First-principles data

Crystal & Space group & Case & Functional & Remark & Result \\
\hline
Ga₂S₂Te & I4₁md & Ge incorporated on the Ga sublattice, 1 in 12 & r²SCAN & - & M_tot per cell 1 μB; max. atomic spin moment ms 0.186 μB \\
Ge₂SiN₄ & I-42d & neutral vacancy on the Si sublattice, 28-atom cell & r²SCAN & - & M_tot per cell 4 μB \\
ordered Hf₀.₄Zr₀.₆O₂ & I4/mmm & N incorporated on the O sublattice (site 3 of 3), 10% N & rSCAN & doubtful & M_tot per cell 1 μB \\
rock-salt barium sulfide & - & La incorporated on the Ba sublattice, 25% La & LDA & doubtful & M_tot per cell 0.000 μB; max. atomic spin moment ms 0.000 μB \\
ScGaAlN3 & P3m1 & neutral N interstitial, 36-atom cell & GGA-PBEsol & - & M_tot per cell 1 μB; max. atomic spin moment ms 0.209 μB \\
TiSSe & - & neutral vacancy on the Se sublattice in a sheet, 36-atom cell & GGA-PBEsol & - & M_tot per cell 1.116 μB; max. atomic spin moment ms 0.119 μB \\
ordered Mg₀.₅Zn₀.₅O & P3m1 & Cu incorporated on the Mg sublattice (site 1 of 3), 1 in 9 & PBEsol+U & - & M_tot per cell 1 μB; max. atomic spin moment ms 0.711 μB \\
MgCdZnO₃ & Cm & Ag incorporated on the Cd sublattice (site 1 of 2), 25% Ag & LDA & - & M_tot per cell 1 μB; max. atomic spin moment ms 0.309 μB \\
Si₂C₃ & I-4m2 & B incorporated on the C sublattice (site 4 of 4), 16.7% B & LDA & doubtful & M_tot per cell 0.113 μB; max. atomic spin moment ms 0.071 μB \\
ordered LiCl₀.₅Br₀.₅ & P3m1 & neutral vacancy on the Li sublattice (next to 1 Br and 3 Cl), 36-atom cell & GGA-PBEsol & doubtful: the moment doesn't fit the electron count, so bands are partly filled on this k-mesh & M_tot per cell 0.854 μB; max. atomic spin moment ms 0.151 μB \\
Na₄Li₂MnCl₈ & I4/mmm & neutral Li antisite on the Na site, 30-atom cell & r²SCAN & - & M_tot per cell 10 μB; max. atomic spin moment ms 4.466 μB \\
MgZn₂Te₃ & P3m1 & P incorporated on the Te sublattice (next to 1 Mg and 3 Zn), 8.33% P & PBEsol+D3(BJ) & doubtful & M_tot per cell 0.317 μB; max. atomic spin moment ms 0.026 μB \\
GeSi₁₁ & Pmm2 & neutral interstitial H, 24-atom cell & LDA & doubtful & M_tot per cell 0.304 μB; max. atomic spin moment ms 0.007 μB \\
K₂MnS₂ & Ibam & As incorporated on the S sublattice, 25% As & GGA-PBE & not the ground state & M_tot per cell 9 μB; max. atomic spin moment ms 3.774 μB \\
beta-silicon carbide & - & Sb incorporated on the C sublattice, 1 in 27 & r²SCAN & doubtful & M_tot per cell 0.301 μB; max. atomic spin moment ms 0.004 μB \\
matlockite-type SrFBr & - & S incorporated on the Br sublattice, 1 in 8 & GGA-PBE & - & M_tot per cell 1 μB; max. atomic spin moment ms 0.436 μB \\
ordered In₀.₅Ga₀.₅Te & P-6m2 & Cl incorporated on the Te sublattice (next to 3 Ga), 1 in 16 & vdW-DF-cx & doubtful & M_tot per cell 0.104 μB; max. atomic spin moment ms 0.015 μB \\
ordered Na₀.₅Li₀.₅C & C2 & neutral interstitial H, 24-atom cell & rev-vdW-DF2 & - & M_tot per cell 1 μB; max. atomic spin moment ms 0.298 μB \\
ordered Ga₁.₅Al₀.₅O₃ & R3 & N incorporated on the O sublattice (site 1 of 2), 16.7% N & GGA-PBEsol & - & M_tot per cell 1 μB; max. atomic spin moment ms 0.573 μB \\
Na₆AuCuO₄ & Cmmm & neutral vacancy on the Na sublattice (site 3 of 4), 48-atom cell & GGA-PBE & - & M_tot per cell 1 μB; max. atomic spin moment ms 0.128 μB \\
W₃S₅Te & - & neutral vacancy on the W sublattice (next to 6 S) in a sheet, 27-atom cell & GGA-PBEsol & doubtful: the moment doesn't fit the electron count, so bands are partly filled on this k-mesh & M_tot per cell 1.778 μB; max. atomic spin moment ms 0.148 μB \\
manganese(II) sulfide & R-3m & Fe incorporated on the Mn sublattice, 1 in 14 & RPBE & - & M_tot per cell 1 μB; max. atomic spin moment ms 4.068 μB \\
chi-WCo₃ & - & vanadium incorporated on the W sublattice, 1 in 6 & GGA-PBE & - & M_tot per cell 6.212 μB; max. atomic spin moment ms 0.467 μB \\
Pb5SeTe4 & Fmmm & Ag substituting for Pb (next to 4 Se and 2 Te), 1 in 15 & GGA-PBE & doubtful & M_tot per cell 0.334 μB; max. atomic spin moment ms 0.096 μB \\
MnZnS2 & Cm & Mg substituting for Zn, 1 in 8 & r²SCAN & - & M_tot per cell 0.000 μB; max. atomic spin moment ms 4.098 μB \\
Ga₂AlP₂As & P3m1 & neutral vacancy on the As sublattice, 24-atom cell & GGA-PBEsol & doubtful: the moment doesn't fit the electron count, so bands are partly filled on this k-mesh & M_tot per cell 0.776 μB; max. atomic spin moment ms 0.098 μB \\
LaYAl2O6 & R32 & Cd substituting for Al, 1 in 8 & LDA & - & M_tot per cell 1 μB; max. atomic spin moment ms 0.104 μB \\
ordered Sn₀.₅Si₀.₅C & P3m1 & In incorporated on the Sn sublattice (site 2 of 3), 1 in 9 & RPBE & doubtful & M_tot per cell 0.250 μB; max. atomic spin moment ms 0.040 μB \\
ordered AlP₀.₆Sb₀.₄ & R3m & neutral Al antisite on the Sb site (site 2 of 2), 40-atom cell & LDA & doubtful & M_tot per cell 0.000 μB \\
SrPbTi2O6 & Pmm2 & N substituting for O (site 4 of 4), 16.7% N & GGA-PBE & - & M_tot per cell 1 μB; max. atomic spin moment ms 0.553 μB \\
ordered MgS₀.₃₇₅Se₀.₆₂₅ & R3m & As incorporated on the S sublattice (site 3 of 3), 11.1% As & r2SCAN+D4 & - & M_tot per cell 1 μB; max. atomic spin moment ms 0.335 μB \\
scandium aluminate & Cm & Ti incorporated on the Sc sublattice (4-fold site), 25% Ti & PBE+U+D2 & - & M_tot per cell 1 μB; max. atomic spin moment ms 0.751 μB \\